## clean Cu(111), one impact of a neutral 35 eV Ar atom, at normal incidence, aiming point 0.1 Å from the highest Cu atom, line of incidence 0.10 Å from surface Cu and 1.36 Å from Cu at a depth of 2.1 Å, substrate at 0 K
r²SCAN molecular dynamics results
remark: one trajectory, not a mean
kinetic energy of the atoms that stay (at the run's end, after 535 fs): 4.46 eV
gain in potential energy (at the run's end, after 535 fs): 6.70 eV
energy carried off by the damping that stands for the surrounding solid (at the run's end, after 535 fs): 20.01 eV